* trigonal Sr3CuMgP2F3 (space group P-3m1, no. 164): HSE06 computed minimum direct band gap 1.75 eV
* monoclinic Mg15V2O18 (space group C2/m, no. 12): r²SCAN+U D_calc 3.75 g/cm^3, energy above the convex hull of competing phases 30 meV per atom
* hexagonal CuBe3 (space group P6_3/mmc, no. 194): r2SCAN D_calc 4.27 g/cm^3, energy above the convex hull of competing phases 51 meV per atom, E_coh 3.89 eV atom⁻¹, DOS at E_F 0.20 per eV per atom
* tetragonal YZrSiS2 (space group P4/nmm, no. 129): r2SCAN net spin moment 0.0 Bohr magnetons per atom
* K2AgBi (space group Cmcm): r²SCAN+rVV10 formation energy -0.4 eV atom⁻¹
* tetragonal Mg2NiF6 (space group P4_2/mnm, no. 136): r2SCAN V/N 11 Å³ per atom
* tetragonal CuMg2AlSe4 (space group I-42m, no. 121): PBEsol elastic shear modulus 20 GPa, Young's modulus (Y) 53 GPa
* tetragonal SnGe6Si (space group I-42m, no. 121): HSE06 computed minimum direct band gap 0.73 eV, computed E_g^SOC 0.45 eV
* Y4Hf5N10 (space group P2/m), (10-1) surface: r2SCAN E_surf 1.7 J m⁻²
* orthorhombic InAl3N4 (space group Pmn2_1, no. 31): HSEsol computed minimum direct band gap 4.04 eV, computed E_g^SOC 4.04 eV, D_calc 4.63 g/cm^3, energy above the convex hull of competing phases 19 meV per atom
* GeAs4Te7 (space group P-3m1): r²SCAN+rVV10 V/N 28 Å³ per atom
* monoclinic Tb4Ga13 (space group P2/m, no. 10): r2SCAN K_0 75 GPa
* cubic PbO (space group P2_13, no. 198): DD-r²SCANH with spin-orbit coupling computed electronic band gap 3.4 eV [expt.: PbO (phase not stated): band gap = 1.9 eV (298 K)]
* monoclinic Li2Mg(CO3)2·2H2O (space group P2_1/c, no. 14): r²SCAN+rVV10 K_0 36 GPa
* trigonal Ti4Pt2B9 (space group P3m1, no. 156): r2SCAN V/N 10 Å³ per atom
* rhombohedral Y4Al3Cr3F30 (space group R-3, no. 148): r2SCAN D_calc 3.53 g/cm^3, energy above the convex hull of competing phases 38 meV per atom, E_coh 5.45 eV atom⁻¹
* triclinic Hf4Zr3SbO16 (space group P1, no. 1): r2SCAN K_0 173 GPa
* SnTa4O11 (space group P6322): r2SCAN formation energy -2.9 eV atom⁻¹
* Mg4GeS2 (space group Fd-3m): r2SCAN D_calc 2.47 g/cm^3, energy above the convex hull of competing phases 241 meV per atom, E_coh 3.24 eV atom⁻¹
* orthorhombic MgBeB6 (space group Imma, no. 74): r²SCAN+rVV10 net spin moment 0.0 Bohr magnetons per atom
* rhombohedral ScHf3TaC5 (space group R-3m, no. 166): r2SCAN elastic shear modulus 181 GPa, Young's modulus (Y) 433 GPa
* WIr (space group Pmma): r2SCAN K_0 361 GPa
* orthorhombic KTiON (space group I2_12_12_1, no. 24): r2SCAN formation energy -2.0 eV atom⁻¹
* Mg2ZnTeS2 (space group Cmc21): r2SCAN formation energy -1.2 eV atom⁻¹
* trigonal Sr4Ru2O9 (space group P321, no. 150), neutral vacant Ru site (VRu), Ru-rich conditions: r2SCAN ΔE_f 6.8 eV
* cubic LiAlO2 (space group Fd-3m, no. 227), neutral vacant O site (VO), O-rich conditions: r2SCAN ΔE_f 7.4 eV
* tetragonal Li2HgSiC2 (space group I-42d, no. 122): r2SCAN D_calc 6.85 g/cm^3, E_coh 3.62 eV atom⁻¹
* RbV4O10 (space group P-1): PBE0 computed minimum direct band gap 2.73 eV, D_calc 3.57 g/cm^3, energy above the convex hull of competing phases 22 meV per atom
* B2O3-II: PBE0 computed electronic band gap 11.4 eV [expt.: B2O3 (α, hexagonal, P3121): band gap = 9.0 eV]
* triclinic K2LiV5O14·5H2O (space group P-1, no. 2): r2SCAN energy of the self-trapped electron level below the conduction band edge 1.38 eV, E_ST (electron) 0.65 eV, depth of the small electron polaron state localised on vanadium 1.38 eV
* CaV17B36 (space group P6/mmm): r2SCAN V/N 8 Å³ per atom
* hexagonal ScHfFe4 (space group P6_3mc, no. 186): r2SCAN K_0 142 GPa